DFT results

C16H16O4S in P-1 by r2SCAN+rVV10 -> electron effective mass 29.00 electron masses
trigonal K₃NaBe₂H₈ in P3̄m1 by r2SCAN shifted to the HSE06 gap -> onset of direct absorption at 1 per μm 6.10 eV, calculated onset above band gap 0.49 eV, onset of direct absorption at 10 per μm 6.43 eV, direct absorption at 589 nm 0.00 per μm, efficiency of an ideal solar cell 0.5 μm thick by direct absorption 0.0 %
FePd9Ag2 in P4/mmm by r2SCAN + SOC -> magnetic anisotropy constant -0.65 MJ/m³, magnetic anisotropy energy -0.74 meV per magnetic atom, spin magnetisation 0.36 T
orthorhombic Sr₃In₂GeSi in Imm2 by DFT-r2SCAN -> unscreened plasma energy of free electrons 2.41 eV, least unscreened plasma energy over polarisations 0.92 eV, lowest plasmon 0.67 eV, interband onset 0.70 eV, width of clear window above plasmon 0.03 eV, sunlight absorbed by an opaque piece 58 %
C15 HfW₂ in Fd3̄m by DFT-r2SCAN -> mean Bader basin volume (Hf) 14.3 Å³, mean Bader basin volume (W) 20.2 Å³
monoclinic Ca₃Pa₂PuP₆ in C2/m by DFT-r2SCAN -> electrons per atom (filled shells, P 3p) 4.0, band centre from the Fermi level (filled shells, P 3p) -2.64 eV
orthorhombic TaVO₅ in Pnma by DFT-r2SCAN -> bulk modulus 124 GPa
tetragonal Fr₃Hg₂Cl₇ in I4/mmm by r2SCAN+rVV10 -> distance to the next valence band 0.00 eV